{"compound": "aqueous conversion of [Ce(C4H4O6)(OH)(H2O)5] (distorted pentagonal bipyramidal, doublet, ligand bound by 1 carboxyl O, protonated at alcohol O ×2) to [Ce(C4H4O6)(OH)(H2O)4] (dodecahedral, doublet, ligand bound by 1 alcohol OH and 2 carboxyl O, protonated at alcohol O and coordinated alcohol O)", "system": "balanced by liquid water; ligand, in any protonation state: L-tartrate", "method": "ωB97M-V/SMD//B3LYP-D4 with no outer waters", "remark": "not checked against measurements", "ΔG⦵ at 25 °C [kJ/mol]": -3.6}
{"compound": "S on an Al site at the Al-terminated θ-CuAl₂(001)/Ta-terminated WC-type TaN(0001) coincidence interface", "system": "one solute atom per 1.08 nm², matched at 3:15 surface cells, rotated by 15°, TaN strained by 0.1% and -3.7%", "method": "RPBE", "remark": "not checked against measurements; an idealized interface, with no sites tried inside the TaN", "E_seg at the most stable segregation site, relative to a substitutional site in bulk CuAl₂ (negative if bound) [eV]": -0.81}
{"compound": "β-Si₃N₄", "system": "silicon antisite on the nitrogen site adjacent to hydrogen in an interstitial position, on the N site with 3 Si neighbours at a mean 1.73 Å, net spin 0 μB at charge +2 and 1 μB at charge +1, in a metastable form at charge +1", "method": "HSE", "remark": "one charge is never the lowest (negative U); the pair isn't bound at some charges; such energies were too low in their lab check", "vertical emission energy for radiative capture of an electron by the defect in charge state +2 [eV]": 1.78, "vertical optical transition energy for electron ionization at q = +1 [eV]": 4.26, "vertical emission energy for radiative hole capture at charge state +1 [eV]": 1.51, "E_abs for hole photoemission to the valence band from q = +2 (vertical) [eV]": 3.98}
{"compound": "Mo", "space_group": "Im-3m", "system": "ordered alloy with W on 1 of 16 Mo sites, neutral Mo15W cell of symmetry Pm-3m, in tension along [100], other stresses relaxed", "method": "r²SCAN", "remark": "not checked against measurements; earlier instabilities weren't tested; too small to tell from the k-mesh's error", "change in ideal tensile strength relative to the pure host [%]": -0.1}
{"compound": "clean rutile GeO₂ (110) surface", "system": "ordered monolayer of the thiol C10H5F17S (R-SH → RS* + H*, R = 1H,1H,2H,2H-perfluorodecyl, H* on a surface anion)", "method": "optB88-vdW on rev-vdW-DF2 geometries", "remark": "this kind of calculation missed its lab check; sensitive to the slab's thickness", "grafting density giving the lowest per-molecule energy (of 2.24, 2.8 and 3.74) [molecules/nm²]": 2.80}
{"compound": "CF₃CO(a) → CF₂CO(a) + F(a) on the Rh(100) facet", "method": "r2SCAN+rVV10//rev-vdW-DF2", "remark": "the same calculation in rev-vdW-DF2 missed its lab check", "activation energy from the adsorbed reactant [eV]": 1.15}
{"compound": "Si2 V1", "space_group": "P6₂22", "system": "bromine trapped by the vanadium vacancy, Br next to 4 V and 8 Si, one Si atom moved from its own site to a site of V", "method": "r²SCAN", "partial charge on bromine from Bader analysis [e]": -0.69, "Bader atomic volume of bromine [Å^3]": 17.1}
{"compound": "interstitial-type O defect near the boundary of non-crystalline ZrO₂ on non-crystalline Al₂O₃", "system": "2.7 Å into the amorphous ZrO2 from interface 1, bonded to 1 Al + 1 O at charge +2, bonded to 3 Al at charge -2", "method": "HSE", "remark": "one site in one model; its depth differs with its charge; this method missed its lab check", "Fermi contact coupling of 17O at the atom carrying the most spin, charge state -1 [MHz]": -58.1}
{"compound": "GaN capped with SiO₂ on its polar surfaces", "system": "O atom (bonded to 2 Si at 1.60 to 1.64 Å with an angle of 156°; 2.4 Å from the defect's centre; 1.5 Å into the amorphous SiO2 from the interface at the N face (000-1) of GaN) at interstitial H (charge +1; 0.1 Å into the amorphous SiO2 from the interface at the N face (000-1) of GaN) in a stack", "method": "PBEsol ΔSCF on HSE06 geometries", "remark": "atoms' shifts narrowly missed their lab check; one small model of the interface", "O 1s CLS vs. mean BE inside defect-free a-SiO₂ [eV]": 0.97, "initial-state O 1s CLS vs. the mean line of the defect-free a-SiO₂ interior [eV]": 1.46, "O 1s final-state shift, referenced to the mean peak position in the interior of the pristine amorphous SiO₂ [eV]": -0.49}
{"compound": "Ga1 Sb1", "system": "vacancy on the antimony sublattice adjacent to hydrogen in an interstitial position, in its lowest form at each charge", "method": "HSE", "remark": "not checked against measurements", "ε(+2/0) − E_VBM at ΔV/V = -1.5% (hydrostatic) [eV]": 0.160, "ε(+2/0) − E_VBM at ΔV/V = +1.5% (hydrostatic) [eV]": 0.333, "charge transition level ε(+2/0) relative to the VBM at +2% biaxial strain in the (001) plane, most favorable defect orientation [eV]": 0.197, "ε(+2/0) − E_VBM for the lowest-energy orientation under [110] uniaxial stress at -1% strain [eV]": 0.101, "ε(+2/0) − E_VBM for the lowest-energy orientation under [110] uniaxial stress at +1% strain [eV]": 0.232}
{"compound": "acac dissociation from adsorbed AlH₂(acac) on Al-terminated NiAl(100)", "system": "acac: acetylacetonate", "method": "optB88-vdW//rev-vdW-DF2", "remark": "the same calculation in rev-vdW-DF2 missed its lab check; a bond is so stretched that an adsorbate may be little more than its pieces", "activation energy from the adsorbed reactant [eV]": 0.92}
{"compound": "TS3 (Si(OH)₂F-GeH₃ + HF, Si–Ge cleavage path, SiGe cluster model, aq.)", "system": "3 further explicit waters, etchant at 1 mol/L, associative path; at this point: 2 H transfers", "method": "ωB97M-V/SMD//B3LYP-D4", "IAO partial charge of the central Si [e]": 2.05, "partial charge on the leaving germanium from intrinsic atomic orbital analysis [e]": -0.20}